Calculated properties

Hf2MnRh (space group P4/mmm, tetragonal) (uniaxial strain ∥ [110]: +1.6%) was studied in r2SCAN, where its mean transverse strain equals -0.481 %.

Within r2SCAN+D3(BJ), rhombohedral bismuth triselenide (uniaxial strain ∥ [0001]: -1.5%) is found to have a mean transverse strain of 0.290 %.

ordered Ga0.25Al0.75N (space group P3m1, trigonal) (uniaxial strain ∥ [0001]: -1.2%) was studied in r2SCAN, where its mean transverse strain equals 0.239 %.

beta-beryllia (uniaxial strain ∥ [001]: -0.5%) was studied in r2SCAN, where its mean transverse strain equals 0.118 %.